VAgF7 (P21, no. 4) was studied in r²SCAN+U, where its total magnetic moment per atom equals 0.11 Bohr magnetons per atom. BiAgSCl2 (Cmcm, no. 63) was studied in HSEsol, where its total magnetic moment per atom equals 0.00 Bohr magnetons per atom. Within GGA-PBE, OsTiSi (P63/mmc, no. 194) is found to have a total magnetic moment per atom of 0.00 Bohr magnetons per atom. Within r²SCAN+rVV10, CoLi2Br2Cl2 (Cmmm, no. 65) is found to have a total magnetic moment per atom of 0.00 Bohr magnetons per atom. Within r²SCAN, Fe5O8 (C2) is found to have a total magnetic moment per atom of 0.00 Bohr magnetons per atom. CoNaAs (P4/nmm, no. 129) was studied in r²SCAN (remark: the magnetic order is undecided), where its total magnetic moment per atom equals 0.00 Bohr magnetons per atom. Within r²SCAN, Os2Re (Pnma, no. 62) is found to have a total magnetic moment per atom of 0.00 Bohr magnetons per atom. Within GGA-PBEsol, defect chalcopyrite Al2CdTe4 is found to have a total magnetic moment per atom of 0.00 Bohr magnetons per atom. Within r²SCAN+rVV10, Y2SeCl2 (R-3m, no. 166) is found to have a total magnetic moment per atom of 0.00 Bohr magnetons per atom. Within r²SCAN, MnNaF4 (P21/c, no. 14) (remark: the magnetic order is undecided) is found to have a total magnetic moment per atom of 0.67 Bohr magnetons per atom. germanium phosphide (P4/mmm, no. 123) was studied in r²SCAN+rVV10, where its total magnetic moment per atom equals 0.00 Bohr magnetons per atom. Within GGA-PBE, Ni2PbF6 (Fm-3m, no. 225) is found to have a total magnetic moment per atom of 0.00 Bohr magnetons per atom. IrTa3B4 (Pmmm, no. 47) was studied in GGA-PBE, where its total magnetic moment per atom equals 0.00 Bohr magnetons per atom. lithium metaborate (R3, no. 146) was studied in r²SCANh, where its total magnetic moment per atom equals 0.00 Bohr magnetons per atom. sodium orthovanadate (I-43m, no. 217) was studied in r²SCAN, where its total magnetic moment per atom equals 0.00 Bohr magnetons per atom. Lu2B4O12C2 (C2, no. 5) was studied in r²SCAN, where its total magnetic moment per atom equals 0.00 Bohr magnetons per atom. MnSrH8 (P42/nmc, no. 137) was studied in GGA-PBE, where its total magnetic moment per atom equals 0.00 Bohr magnetons per atom. MoGaO3 (R-3, no. 148) was studied in r²SCAN, where its total magnetic moment per atom equals 0.00 Bohr magnetons per atom. ReCoOs (Ama2) was studied in r²SCAN, where its total magnetic moment per atom equals 0.00 Bohr magnetons per atom. Within r²SCAN, Fe3InTe3 (C2/m) is found to have a total magnetic moment per atom of 0.00 Bohr magnetons per atom. Within r²SCAN+rVV10, β-lithium nitride is found to have a total magnetic moment per atom of 0.00 Bohr magnetons per atom. Within r²SCANh, mercuric sulfate (Cmcm, no. 63) is found to have a total magnetic moment per atom of 0.00 Bohr magnetons per atom. Within r²SCAN, BeCoRe (Imma, no. 74) is found to have a total magnetic moment per atom of 0.29 Bohr magnetons per atom. Within r²SCAN, Al8La5 (Immm, no. 71) is found to have a total magnetic moment per atom of 0.00 Bohr magnetons per atom. NbSi2CN3 (P3m1, no. 156) was studied in r²SCAN+rVV10, where its total magnetic moment per atom equals 0.00 Bohr magnetons per atom. Within r²SCAN+U, MnCu2O4 (Imma, no. 74) is found to have a total magnetic moment per atom of 0.14 Bohr magnetons per atom. Within GGA-PBE, BiBa2As2 (Fmmm, no. 69) is found to have a total magnetic moment per atom of 0.00 Bohr magnetons per atom. Within r²SCAN, Al2Mn3Si4 (C2, no. 5) (remark: the magnetic order is undecided) is found to have a total magnetic moment per atom of 0.11 Bohr magnetons per atom. MgGdBC2 (C2/m, no. 12) was studied in r²SCAN, where its total magnetic moment per atom equals 1.40 Bohr magnetons per atom. Within GGA-PBE, NaSrAs (P4/nmm) is found to have a total magnetic moment per atom of 0.00 Bohr magnetons per atom. Within r²SCAN, HfLuCsO4 (P21/m, no. 11) is found to have a total magnetic moment per atom of 0.00 Bohr magnetons per atom. MnRaO2 (C2/c, no. 15) was studied in r²SCAN+U, where its total magnetic moment per atom equals 0.00 Bohr magnetons per atom.